compound, system, method, remark, result
bond scission of adsorbed BHCl2 that gives BHCl* and Cl* on tungsten (110), -, harmonic transition-state theory on rev-vdW-DF2, this method missed its lab check on barriers, "log10 of the forward rate constant in s⁻¹ (200 °C) 12.3; log10 of the forward rate constant in s⁻¹ (300 °C) 12.5; log10 of the forward rate constant in s⁻¹ (400 °C) 12.6; log10 of the backward rate constant in s⁻¹ (300 °C, per site at unit coverages) 3.8; log10 of the reaction probability per collision from the gas (300 °C) 0.0"
elementary step Ta(CH3)2* + * → Ta(CH3)* + CH3* on Si-terminated TaSi2(10-12), -, harmonic transition-state theory on rev-vdW-DF2, this method missed its lab check on barriers, "log10 of the forward rate constant in s⁻¹ (200 °C) 10.1; log10 of the forward rate constant in s⁻¹ (300 °C) 10.5; log10 of the forward rate constant in s⁻¹ (400 °C) 10.8; log10 of the backward rate constant in s⁻¹ (300 °C, per site at unit coverages) 6.1"
elementary step CH2CHCH2* → CH2CH* + CH2* on CoSi(100) with mixed Co/Si termination, -, harmonic transition-state theory on rev-vdW-DF2, "this method missed its lab check on barriers; the barrier may be too low, as DFT didn't follow the whole path", "log10 of the forward rate constant in s⁻¹ (200 °C) 1.6; log10 of the forward rate constant in s⁻¹ (300 °C) 3.6; log10 of the forward rate constant in s⁻¹ (400 °C) 5.0; log10 of the backward rate constant in s⁻¹ (300 °C, per site at unit coverages) 6.6"
decomposition of HCOOH* to CHOH* + O* on the (0001) surface of ruthenium precovered with ethylbenzene at 1.3 molecules per square nanometer, "1.59 nm² cell, PhEt: ethylbenzene", harmonic transition-state theory on optB88-vdW//rev-vdW-DF2, the same calculation in rev-vdW-DF2 missed its lab check on clean surfaces' barriers, log10 of the forward rate constant in s⁻¹ (200 °C) 6.4; log10 of the forward rate constant in s⁻¹ (300 °C) 7.3; log10 of the forward rate constant in s⁻¹ (400 °C) 8.0
the reaction HCl* → Cl* + H* on Rh(111) precovered with 6.0 N per nm², 1.01 nm² cell, harmonic transition-state theory on optB88-vdW//rev-vdW-DF2, the same calculation in rev-vdW-DF2 missed its lab check on clean surfaces' barriers; the layer has a lower arrangement that the search missed; the layer rearranges into a lower form than its reference, log10 of the forward rate constant in s⁻¹ (200 °C) 12.9; log10 of the forward rate constant in s⁻¹ (300 °C) 12.9; log10 of the forward rate constant in s⁻¹ (400 °C) 12.9
reaction Mo((CH3)3CN)2(N(CH3)2)2* → Mo((CH3)3CN)2(N(CH3)2)* + N(CH3)2* on Mo(110) precovered with 4.6 NH per nm², cell cross-section 1.75 nm^2, harmonic transition-state theory on optB88-vdW//rev-vdW-DF2, "the same calculation in rev-vdW-DF2 missed its lab check on clean surfaces' barriers; may be too fast, as any rise to the separated fragments isn't counted", "log10 of the forward rate constant in s⁻¹ (200 °C) 9.6; log10 of the forward rate constant in s⁻¹ (300 °C) 10.2; log10 of the forward rate constant in s⁻¹ (400 °C) 10.6; log10 of the reaction probability per collision from the gas (300 °C, if the layer doesn't block it) 0.0"
the reaction CO2* → CO* + O* on Ir(111) precovered with 3.9 C per nm², 1.03 nm² cell, harmonic transition-state theory on rev-vdW-DF2, this method missed its lab check on clean surfaces' barriers; the search may have missed a lower arrangement of the layer, "log10 of the forward rate constant in s⁻¹ (200 °C) 0.8; log10 of the forward rate constant in s⁻¹ (300 °C) 2.5; log10 of the forward rate constant in s⁻¹ (400 °C) 3.7; log10 of the backward rate constant in s⁻¹ (300 °C, per site at unit coverages) 2.7; log10 of the reaction probability per collision from the gas (300 °C, if the layer doesn't block it) -9.9"
reaction Ti(CH3CH(CH3)O)3(NH3)* → Ti(CH3CH(CH3)O)2(NH3)* + CH3CH(CH3)O* on N/Ti-terminated TiN(100), -, harmonic transition-state theory on r²SCAN+rVV10//rev-vdW-DF2, the same calculation in rev-vdW-DF2 missed its lab check on barriers, "log10 of the forward rate constant in s⁻¹ (200 °C) -1.1; log10 of the forward rate constant in s⁻¹ (300 °C) 1.4; log10 of the forward rate constant in s⁻¹ (400 °C) 3.1; log10 of the backward rate constant in s⁻¹ (300 °C, per site at unit coverages) 7.9"
splitting of cyclo[CH(SiCl)CHCHCHCH]* into cyclopentadienyl* and SiCl* on C54-type TiSi2(111) with Si termination, -, harmonic transition-state theory on rev-vdW-DF2, this method missed its lab check on barriers, log10 of the forward rate constant in s⁻¹ (200 °C) 4.6; log10 of the forward rate constant in s⁻¹ (300 °C) 6.0; log10 of the forward rate constant in s⁻¹ (400 °C) 7.0
the reaction Al(N(CH3)2)I* → AlI* + N(CH3)2* on Al-terminated θ-CuAl2(001), -, harmonic transition-state theory on RPBE//rev-vdW-DF2, -, "log10 of the forward rate constant in s⁻¹ (200 °C) 3.8; log10 of the forward rate constant in s⁻¹ (300 °C) 5.6; log10 of the forward rate constant in s⁻¹ (400 °C) 6.8; log10 of the backward rate constant in s⁻¹ (300 °C, per site at unit coverages) 10.0"
the reaction SiCl4* → SiCl3* + Cl* on Si-terminated MnP-type RhSi(011) (axes b < a < c), -, harmonic transition-state theory on RPBE//rev-vdW-DF2, "the reactant is unbound in this method, so this means little", log10 of the forward rate constant in s⁻¹ (200 °C) 0.3; log10 of the forward rate constant in s⁻¹ (300 °C) 2.5; log10 of the forward rate constant in s⁻¹ (400 °C) 4.0
the reaction Mo(NH3)F5* → Mo(NH2)F5* + H* on Mo/N-terminated β-Mo2N(001), -, harmonic transition-state theory on optB88-vdW//rev-vdW-DF2, the same calculation in rev-vdW-DF2 missed its lab check on barriers, "log10 of the forward rate constant in s⁻¹ (200 °C) 1.4; log10 of the forward rate constant in s⁻¹ (300 °C) 3.5; log10 of the forward rate constant in s⁻¹ (400 °C) 5.0; log10 of the backward rate constant in s⁻¹ (300 °C, per site at unit coverages) 0.8"
elementary step AlH(CH2CHCH2)* → AlH* + CH2CHCH2* on NiAl(110) with mixed Al/Ni termination, -, harmonic transition-state theory on RPBE//rev-vdW-DF2, -, "log10 of the forward rate constant in s⁻¹ (200 °C) 0.3; log10 of the forward rate constant in s⁻¹ (300 °C) 2.3; log10 of the forward rate constant in s⁻¹ (400 °C) 3.7; log10 of the backward rate constant in s⁻¹ (300 °C, per site at unit coverages) 8.4"
CH3C(CH2)(CH3)N* dissociation to CH3C(CH)(CH3)N* + H* over the hexagonal MoSi2(10-11) surface with Si termination, -, harmonic transition-state theory on RPBE//rev-vdW-DF2, -, "log10 of the forward rate constant in s⁻¹ (200 °C) 1.2; log10 of the forward rate constant in s⁻¹ (300 °C) 3.3; log10 of the forward rate constant in s⁻¹ (400 °C) 4.8; log10 of the backward rate constant in s⁻¹ (300 °C, per site at unit coverages) 2.4"
NO(a) → N(a) + O(a) dissociation step on the Si-terminated (112) facet of tetragonal WSi2, -, harmonic transition-state theory on r²SCAN+rVV10//rev-vdW-DF2, the same calculation in rev-vdW-DF2 missed its lab check on barriers; the surface itself rearranges, "log10 of the forward rate constant in s⁻¹ (200 °C) 10.9; log10 of the forward rate constant in s⁻¹ (300 °C) 11.3; log10 of the forward rate constant in s⁻¹ (400 °C) 11.6; log10 of the backward rate constant in s⁻¹ (300 °C, per site at unit coverages) -13.7"
SiHCl(a) → SiCl(a) + H(a) on the Si-terminated (110) face of Mo5Si3, -, harmonic transition-state theory on rev-vdW-DF2, this method missed its lab check on barriers, "log10 of the forward rate constant in s⁻¹ (200 °C) 6.9; log10 of the forward rate constant in s⁻¹ (300 °C) 7.9; log10 of the forward rate constant in s⁻¹ (400 °C) 8.6; log10 of the backward rate constant in s⁻¹ (300 °C, per site at unit coverages) 5.9"
the reaction HMe-amd* → Me-amd* + H* on Ni-terminated δ-Ni2Si(100) (axes b < a < c), "HMe-amd: N,N'-dimethylacetamidine, Me-amd: N,N'-dimethylacetamidinate", harmonic transition-state theory on RPBE//rev-vdW-DF2, -, "log10 of the forward rate constant in s⁻¹ (200 °C) 6.4; log10 of the forward rate constant in s⁻¹ (300 °C) 7.6; log10 of the forward rate constant in s⁻¹ (400 °C) 8.5; log10 of the backward rate constant in s⁻¹ (300 °C, per site at unit coverages) 6.8; log10 of the reaction probability per collision from the gas (300 °C) -5.5"
the reaction IrF6* → IrF5* + F* on Al/Ir-terminated IrAl(110), -, harmonic transition-state theory on rev-vdW-DF2, this method missed its lab check on barriers; the surface itself rearranges; it probably has a faster way to split, "log10 of the forward rate constant in s⁻¹ (200 °C) 12.5; log10 of the forward rate constant in s⁻¹ (300 °C) 12.6; log10 of the forward rate constant in s⁻¹ (400 °C) 12.6; log10 of the backward rate constant in s⁻¹ (300 °C, per site at unit coverages) -6.5; log10 of the reaction probability per collision from the gas (300 °C) 0.0"
CH2CHC(a) → CHCHC(a) + H(a) on the Al-terminated (100) face of RuAl, -, harmonic transition-state theory on optB88-vdW//rev-vdW-DF2, the same calculation in rev-vdW-DF2 missed its lab check on barriers, "log10 of the forward rate constant in s⁻¹ (200 °C) 0.5; log10 of the forward rate constant in s⁻¹ (300 °C) 2.6; log10 of the forward rate constant in s⁻¹ (400 °C) 4.2; log10 of the backward rate constant in s⁻¹ (300 °C, per site at unit coverages) 4.7"
CH3CH(C)NCHCNCCH* dissociation into CH3CH(C)NCHCNC* and CH* on Ni(111), -, harmonic transition-state theory on rev-vdW-DF2, this method missed its lab check on barriers; the saddle has no imaginary mode on a rigid slab; the surface itself rearranges, "log10 of the forward rate constant in s⁻¹ (200 °C) 3.8; log10 of the forward rate constant in s⁻¹ (300 °C) 5.3; log10 of the forward rate constant in s⁻¹ (400 °C) 6.4; log10 of the backward rate constant in s⁻¹ (300 °C, per site at unit coverages) 2.9"
HCl* dissociation to Cl* and H* on γ-TiAl(110) with Al termination, -, harmonic transition-state theory on rev-vdW-DF2, this method missed its lab check on barriers, "log10 of the forward rate constant in s⁻¹ (200 °C) 11.9; log10 of the forward rate constant in s⁻¹ (300 °C) 11.9; log10 of the forward rate constant in s⁻¹ (400 °C) 11.9; log10 of the backward rate constant in s⁻¹ (300 °C, per site at unit coverages) -1.3; log10 of the reaction probability per collision from the gas (300 °C) -0.3"
cleavage of one H atom from adsorbed CH2CCHCC to form CHCCHCC* and H* on the Sc/Si termination of ScSi(010) (axes chosen so that c < a < b), -, harmonic transition-state theory on optB88-vdW//rev-vdW-DF2, the same calculation in rev-vdW-DF2 missed its lab check on barriers, "log10 of the forward rate constant in s⁻¹ (200 °C) 4.1; log10 of the forward rate constant in s⁻¹ (300 °C) 5.7; log10 of the forward rate constant in s⁻¹ (400 °C) 6.9; log10 of the backward rate constant in s⁻¹ (300 °C, per site at unit coverages) 5.2"
CH3CHCH2* → CH3CCH2* + H* on Al/Rh-terminated RhAl(110), -, harmonic transition-state theory on rev-vdW-DF2, this method missed its lab check on barriers, "log10 of the forward rate constant in s⁻¹ (200 °C) 5.3; log10 of the forward rate constant in s⁻¹ (300 °C) 6.6; log10 of the forward rate constant in s⁻¹ (400 °C) 7.5; log10 of the backward rate constant in s⁻¹ (300 °C, per site at unit coverages) 8.9; log10 of the reaction probability per collision from the gas (300 °C) -2.1"
SiHBr3(a) → SiHBr2(a) + Br(a) on the Si-terminated (110) face of Mo3Si, -, harmonic transition-state theory on optB88-vdW//rev-vdW-DF2, the same calculation in rev-vdW-DF2 missed its lab check on barriers; it probably has a faster way to split; DFT didn't follow the whole path, "log10 of the forward rate constant in s⁻¹ (200 °C) 12.5; log10 of the forward rate constant in s⁻¹ (300 °C) 12.5; log10 of the forward rate constant in s⁻¹ (400 °C) 12.5; log10 of the backward rate constant in s⁻¹ (300 °C, per site at unit coverages) 0.6; log10 of the reaction probability per collision from the gas (300 °C) 0.0"